DFT results

crystal; system; theory; remark; result
HCHO* → CH2* + O* on Mo(110) precovered with 6.2 Br/nm²; 1.12 nm² surface supercell; harmonic transition-state theory on r2SCAN+rVV10//rev-vdW-DF2; the same calculation in rev-vdW-DF2 missed its lab check on clean surfaces' barriers; "log10(k_f/s⁻¹) at 200 °C 10.5; log10(k_f/s⁻¹) at 300 °C 11.0; log10(k_f/s⁻¹) at 400 °C 11.4; log10 of the reverse rate coefficient in s⁻¹ per surface site at 300 °C, for unit coverages of the reacting species -6.8"
dissociation of adsorbed CC(O)O to adsorbed CO2 and C on the Ru(10-15) surface with atomic oxygen preadsorbed at a coverage of 14.8 nm⁻²; 1.35 nm² surface supercell; harmonic transition-state theory on RPBE//rev-vdW-DF2; "the layer rearranges into a higher form than its reference, and a lower one may exist; the search may have missed a lower arrangement of the layer"; "log10(k_f/s⁻¹) at 200 °C 8.8; log10(k_f/s⁻¹) at 300 °C 9.7; log10(k_f/s⁻¹) at 400 °C 10.3"
reaction SiHCl3* → SiHCl2* + Cl* on Si-terminated ZrSi2(021) (axes c < a < b); -; harmonic transition-state theory on RPBE//rev-vdW-DF2; "the saddle is mainly another motion than the bond's breaking; the reactant is unbound in this method, so this means little"; "log10(k_f/s⁻¹) at 200 °C 6.4; log10(k_f/s⁻¹) at 300 °C 7.4; log10(k_f/s⁻¹) at 400 °C 8.1"
cyclo[CCHCH(O)CHCH](ads) + O(ads) → cyclo[CCCHCH(O)CH](ads) + OH(ads) on Rh(100); -; harmonic transition-state theory on r2SCAN+rVV10//rev-vdW-DF2; the same calculation in rev-vdW-DF2 missed its lab check on barriers; "200 °C forward rate constant per site at unit coverages, log10(k/s⁻¹) 0.2; 300 °C forward rate constant per site at unit coverages, log10(k/s⁻¹) 2.3; 400 °C forward rate constant per site at unit coverages, log10(k/s⁻¹) 3.9; log10 of the reverse rate coefficient in s⁻¹ per surface site at 300 °C, for unit coverages of the reacting species 3.4"